Computed values

Formula, Symmetry, System, Theory, Remark, Result
NbWVC3, Cm, -, optB88-vdW, -, "near-Fermi-level density of states (DOS, window half-width ≈ 0.2 eV) 0.632 states/eV per atom"
BaIrTe, "P-6m2, #187", -, optB86b-vdW, -, "near-Fermi-level density of states (DOS, window half-width ≈ 0.2 eV) 0.900 states/eV per atom"
Mg2YCo2, "I4/mmm, #139", -, HISS, doubtful: it relaxed to a cell whose proportions differ from the given one's by over 8%, "near-Fermi-level density of states (DOS, window half-width ≈ 0.2 eV) 0.509 states/eV per atom; spin polarisation near the Fermi level -5.37 %; highest spin moment of any atom 2.088 Bohr magnetons"
InMnSn, "P4/nmm, #129", -, AM05, -, "near-Fermi-level density of states (DOS, window half-width ≈ 0.2 eV) 0.619 states/eV per atom; highest spin moment of any atom 2.930 Bohr magnetons"
ZrNi6Al, "P4/mmm, #123", at 8 GPa, WC, -, "near-Fermi-level density of states (DOS, window half-width ≈ 0.2 eV) 0.715 states/eV per atom"
TiWCoCu, "Pmmm, #47", "+2% uniaxial strain along [001], other dimensions held", PBEsol, -, "near-Fermi-level density of states (DOS, window half-width ≈ 0.2 eV) 0.909 states/eV per atom; average Fermi velocity 3.742 10⁵ m/s; strain energy E_s 4.520 meV per atom; applied uniaxial stress (σ > 0 for tension) 5.607 GPa"
SnTe2, "R-3m, #166", -, LDA, -, "near-Fermi-level density of states (DOS, window half-width ≈ 0.2 eV) 0.700 states/eV per atom; average Fermi velocity 4.931 10⁵ m/s"
Zn2SeTe, Pmmn, -, WC, -, "near-Fermi-level density of states (DOS, window half-width ≈ 0.2 eV) 0.332 states/eV per atom"